First-principles data

Ag4CuS2 (R-3m) by DFT (LDA) (remark: doubtful: it includes the strain energy of another functional's geometry) => formation energy from the elements -0.01 eV atom⁻¹
CdHgSe<sub>2</sub> (Cm, #8) by DFT-PBEsol => formation energy from the elements -0.39 eV atom⁻¹
Ta<sub>3</sub>VW<sub>2</sub> (P4/mmm, #123) by DFT-PBEsol => formation energy from the elements -0.05 eV atom⁻¹
Ca<sub>2</sub>Sn<sub>2</sub>AsP (P4mm, #99) by PET-OMAD-S (machine-learned potential) => formation energy from the elements -0.76 eV atom⁻¹
Pb<sub>2</sub>Sn<sub>2</sub>SeS<sub>2</sub>Te (Amm2, #38) by r²SCAN+rVV10 => formation energy from the elements -0.54 eV atom⁻¹
CdHg<sub>4</sub>ZnS<sub>6</sub> (Cm, #8) by r²SCAN+SOC (remark: doubtful: it includes the strain energy of another functional's geometry) => formation energy from the elements -0.46 eV atom⁻¹
monoclinic Mo₄ReS₉Te (#8) by r²SCAN+D3(BJ) => formation energy from the elements -0.85 eV atom⁻¹
Ti<sub>2</sub>TaNbC<sub>3</sub> (R3m, #160) by SG4 (remark: doubtful: it includes the strain energy of another functional's geometry) => formation energy from the elements -0.74 eV atom⁻¹
Rh2O3(II)-type Ga<sub>2</sub>O<sub>3</sub> by MACE-MPA-0 (machine-learned potential) => formation energy from the elements -1.94 eV atom⁻¹; vs experiment: Ga2O3 (β, monoclinic, C2/m): formation enthalpy -1089.1 kJ/mol
AgCu<sub>2</sub>GaS<sub>4</sub> (Pmn2<sub>1</sub>, #31) by DFT-PBEsol => formation energy from the elements -0.35 eV atom⁻¹
4H-BaRuO<sub>3</sub> (P6<sub>3</sub>/mmc, #194) by SevenNet-l3i5 (machine-learned potential) => formation energy from the elements -1.77 eV atom⁻¹
Sb<sub>2</sub>Se<sub>3</sub>S (Cm, #8) by TM (remark: doubtful: it includes the strain energy of another functional's geometry) => formation energy from the elements -0.26 eV atom⁻¹
Hf2NiSi2 (C2/m) by r²SCAN+rVV10 => formation energy from the elements -0.92 eV atom⁻¹
CaAu5Ge2 (Immm) by r²SCAN-L (remark: doubtful: it includes the strain energy of another functional's geometry) => formation energy from the elements -0.22 eV atom⁻¹
Hf2Ni3CuAl2 (P3m1) by DFT (LDA) (remark: doubtful: it includes the strain energy of another functional's geometry) => formation energy from the elements -0.60 eV atom⁻¹
MgHgZnCdS<sub>4</sub> (Pm, #6) by DFT-HSE06 => formation energy from the elements -0.85 eV atom⁻¹